{"compound": "F-terminated Si(100)-(2×1) (one F per dimer atom)", "system": "one impact of a neutral 50 eV Ar atom, incident at 75° from the normal, on a line that passes 1.24 Å from F 1.5 Å above the top and 0.74 Å from F 1.5 Å above the top, slab at 0 K, depths below the host's highest atom, negative above it", "method": "r2SCAN molecular dynamics", "remark": "one trajectory, not a mean", "projectile depth in the 98.2 fs snapshot [angstrom]": -4.36}